Calculated properties

Crystal  System  Method  Remark  Result
near-interface N_Si in the SiO2/Si(001) system  Δz = 1.5 Å into Si from interface 2, bonded to 2 O, 2 Si  DFT-HSE06  one site in one model; one charge is only metastable; a nearby site is lower; a lower state of another sort isn't counted; this method missed its lab check  vertical level above valence band of Si (charge -3 to -2) 1.14 eV; relaxation energy after the vertical transition (charge -3 to -2) 0.31 eV; mass-weighted displacement ΔQ between the charge states (-2/-3) 3.2 amu^½ Å
vacant Si site near the boundary between HfSiO4 and a Si(001) substrate  interface 1: upper (001) face of Si next to HfSiO4, distance into Si: 1.8 Å, site coordination: 4 Si  DFT-HSE06  one site in one model; a metastable level; a nearby site is lower; a lower state of another sort isn't counted; the defect moves or rebonds away from this site; includes a wider rearrangement of the stack; its rebonding leaves an atom further out short of a bond; not converged with the cell's size; this method missed its lab check; includes rebonding  vertical level above valence band of Si (charge 0 to -1) 1.24 eV; relaxation energy after the vertical transition (charge 0 to -1) 0.34 eV; mass-weighted displacement ΔQ between the charge states (0/-1) 20.1 amu^½ Å